beta-ReCl₄(001) in #13, Cl termination above Cl and Cl by r²SCAN+rVV10 -> Δz of surface Cl (positive away from the slab center) -0.01 Å
MoSb2O6 in P-1, (100) surface, ending in Sb over O and O by DFT (r2SCAN) -> Δz of surface Sb (positive away from the slab center) -0.46 Å
LaZn₂AlGe(112) in #129, ZnGe termination above La₂Zn₂Al₂ by DFT (r2SCAN) -> Δz of surface Ge (positive away from the slab center) -0.01 Å, Δz of surface Zn (positive away from the slab center) -0.21 Å
HfMn₆Sn₆(101̄1) in #191, 2 Sn termination above 3 Mn by DFT (r2SCAN) -> Δz of surface Sn (positive away from the slab center) 0.05 Å